DFT results

* rocksalt ScS: GGA-PBEsol average DOS within approximately ±0.2 eV of the Fermi level 0.505 states/eV per atom, mean Fermi velocity ⟨v_F⟩ 7.530 10⁵ m/s
* ordered Ni3Ge0.5Si0.5 (P4/mmm): PW91 (remark: doubtful) average DOS within approximately ±0.2 eV of the Fermi level 0.481 states/eV per atom
* CdGeO2I2 (Pmm2): LDA average DOS within approximately ±0.2 eV of the Fermi level 0.236 states/eV per atom
* Pd3Ta (Pm-3m): GGA-PBEsol average DOS within approximately ±0.2 eV of the Fermi level 1.597 states/eV per atom, mean Fermi velocity ⟨v_F⟩ 2.114 10⁵ m/s, VRH shear modulus G 58.78 GPa, modulus of elasticity (Hill average) 162.7 GPa, C11 318.0 GPa, C12 191.9 GPa
* Ti4CN3 (R-3m), -4.5% biaxial strain in the (0001) plane: GGA-PBE average DOS within approximately ±0.2 eV of the Fermi level 0.341 states/eV per atom, E_strain 77.06 meV/atom, half-trace of the in-plane stress tensor (compression negative) -29.91 GPa
* TaSi4C5 (R3m): GFN1-xTB (tight binding) average DOS within approximately ±0.2 eV of the Fermi level 0.375 states/eV per atom
* MoReS2Se2, sheet, +1.5% biaxial strain in its plane: GGA-PBE average DOS within approximately ±0.2 eV of the Fermi level 0.579 states/eV per atom, E_strain 3.627 meV/atom, average in-plane stress σ_2D (+ tensile, − compressive) 1.299 N/m
* AlCuO2 (P4/mmm): PBE+U+D3(BJ) average DOS within approximately ±0.2 eV of the Fermi level 0.113 states/eV per atom
* CdZnSSe (Amm2): GGA-PBE average DOS within approximately ±0.2 eV of the Fermi level 0.202 states/eV per atom, mean Fermi velocity ⟨v_F⟩ 3.793 10⁵ m/s
* NbSbBr (P3m1), +1% biaxial strain in the (0001) plane: AM05 average DOS within approximately ±0.2 eV of the Fermi level 0.759 states/eV per atom, mean Fermi velocity ⟨v_F⟩ 3.299 10⁵ m/s
* Sb2RuAlO6 (C2/m): MS2 average DOS within approximately ±0.2 eV of the Fermi level 0.217 states/eV per atom, near-E_F spin polarization -65.23 %, largest atomic spin magnetic moment 0.721 μ_B
* 1T-VTe2 (P-3m1): PBE+D3(BJ) average DOS within approximately ±0.2 eV of the Fermi level 0.666 states/eV per atom, mean Fermi velocity ⟨v_F⟩ 3.244 10⁵ m/s, near-E_F spin polarization 3.99 %, largest atomic spin magnetic moment 0.742 μ_B